Computed values

formula & symmetry & experimental value & theory & shear modulus [GPa] & Young's modulus [GPa] \\
\hline
trigonal Na$_2$IrF$_6$ & P$\bar{3}$1m & - & r²SCAN & 22 & 58 \\
hexagonal SrP & P$\bar{6}$2m & - & r²SCAN & 29 & 73 \\
cubic RbGeI$_3$ & - & - & r²SCAN & 12 & 31 \\
orthorhombic inverse perovskite Sr$_3$SiO & - & - & r2SCAN+rVV10 & 37 & 90 \\
hexagonal FeInO$_3$ & - & - & r2SCAN+U & 75 & 198 \\
triclinic Na$_4$WO$_5$ & P$\bar{1}$ & - & r²SCAN & 48 & 117 \\
orthorhombic Ca$_3$Pt$_4$Ge$_4$ & Immm & - & r²SCAN & 23 & 63 \\
orthorhombic BaIn$_2$Te$_4$ & Cccm & - & r2SCAN+rVV10 & 14 & 36 \\
trigonal Pt$_5$Cu$_4$ & P$\bar{3}$m1 & - & r²SCAN & 79 & 212 \\
orthorhombic KTlSe$_3$ & Cmc2$_1$ & - & r²SCAN & 8 & 21 \\
tetragonal Ba$_4$Ta$_4$O$_{11}$ & P4/mmm & - & r²SCAN & 93 & 236 \\
LiSrP3O9 & P-1 & - & r2SCAN+rVV10 & 33 & 83 \\
K2ZnTe2 & P-4m2 & - & r2SCAN+rVV10 & 15 & 37 \\
MgCu2-type PrOs$_2$ & - & - & GGA-PBEsol & 22 & 64 \\
cubic HfFe & Pm$\bar{3}$m & - & r²SCAN & 85 & 216 \\
β-WB & Cmcm & Young's modulus = 608 GPa (β, orthorhombic Bf CrB-type) & r²SCAN & 209 & 525 \\